Computed values

We ran DFT-HSE06 on interstitial Ag in β-Ga2O3 [C2/m] (remark: a lower state may be missing; this method missed its lab check on levels) and found that its zero phonon line (electron capture at charge +2) is 3.22 eV, its relaxation energy (electron capture at charge +2) is 0.93 eV, its mean phonon energy (electron capture at charge +2) is 66 meV, its lower bound on the Huang Rhys factor (electron capture at charge +2) is 14.1, its classical barrier to nonradiative capture (electron capture at charge +2) is 1.40 eV and its emission peak if radiative (electron capture at charge +2) is 2.29 eV. When a perovskite (BaTiO3)_8 cell with La occupying 2 of the Ba positions and 1 more left vacant (most stable configuration found, fully relaxed, monoclinic Cm, pseudocubic a ≤ b ≤ c) is calculated with DFT-PBEsol (remark: the same calculation in r2SCAN+rVV10 missed its lab check; functionals disagree on how polar it is; the cell is polar, so this may be a frozen ferroelectric's response), the soft-mode frequency along a is 67 cm-1, the soft-mode frequency along b is 92 cm-1, the soft-mode frequency along c is 92 cm-1, the soft-mode share of the ionic permittivity along a is 0.37, the soft-mode share of the ionic permittivity along b is 0.10 and the soft-mode share of the ionic permittivity along c is 0.10. We ran r2SCAN+rVV10 on rescaled rev-vdW-DF2 geometries on a substitutional Si atom in the top layer of Cu(110) (remark: the same calculation in rev-vdW-DF2 missed its lab check on pure metals) and found that its substitution energy (Si taken from solid Si, Cu returned to solid Cu) is -0.70 eV and its segregation energy (from the like site 3.7 Å deep, negative if this site is favored) is -0.41 eV. When a Ga atom (neighbours O at 1.82, 1.86, 1.86 and 1.96 Å; nearest metal In at 3.01 Å; 2.01 Å from the defect) at an O vacancy (charge +1; the missing O was bonded to 1 In, 1 Ga and 2 Zn; nearest metals In at 1.7 Å, Ga at 2.0 Å, Zn at 2.3 Å, Zn at 2.6 Å and Ga at 3.5 Å) in amorphous InGaZnO4 (cooled at 3 K/ps) is calculated with LAK on r2SCAN geometries (remark: not checked against measurements; a learned potential made the glass; the isotropic part lacks core polarization; this form is never the stable one in HSE06), the isotropic ⁶⁹Ga hyperfine coupling is -44.1 MHz, the principal ⁶⁹Ga hyperfine value (smallest in size) is -38.8 MHz, the principal ⁶⁹Ga hyperfine value (middle in size) is -46.7 MHz and the principal ⁶⁹Ga hyperfine value (largest in size) is -46.9 MHz. When the electron-induced cleavage of a free TiCl2(NH2)2 molecule into neutral TiCl2(NH2), the NH2⁺ fragment ion and 2 outgoing electrons is calculated with PBE0-D3(BJ)//ωB97X-D3(BJ) (remark: not checked against measurements), the thermochemical threshold energy at 0 K is 14.42 eV. When one Ar atom in amorphous Ta2O5 (at one cell's lowest site, centred 3.22 Å from the nearest atom of the undisturbed glass, closest contact Ar to O 3.23 Å) is calculated with PBE0-D3(BJ) on r2SCAN+rVV10 geometries (remark: not checked against measurements; a learned potential made the glass), the solution energy (from the free gas, negative if bound) is -0.29 eV. When an As dangling bond (backed by one Al, one Ga and one In) with added Cl near the interface of Al2O3 on As-terminated In0.5Ga0.5As(001) (0.8 Å inside In0.5Ga0.5As from interface 2, where its bottom As-terminated (001) surface meets Al2O3) is calculated with DFT-r2SCAN (remark: one site in one model; one charge is only metastable; a lower structure may be missing; the passivant doesn't stay bonded at the defect; the defect moves or rebonds away from this site; a nearby site is lower; a lower state of another sort isn't counted; the same calculation in HSE06 missed its lab check), the transition level above valence band of In0.5Ga0.5As (0/-1) is -0.47 eV. We ran r2SCAN+rVV10 on the reaction GeH4(g) → GeH3* + H* (dissociative adsorption) at two bonded surface atoms (bare Ge and bare Ge) on otherwise H-covered Ge(110) (1.36 nm² cell) and found that its Ge-Ge distance at the transition state (a bond that the reaction forms) is 2.96 Å, its H-Ge distance at the transition state (a bond that the reaction forms) is 1.64 Å, its Ge-H distance at the transition state (a bond that the reaction breaks) is 1.92 Å and its lower bound on the transition state's imaginary frequency is 373 cm-1.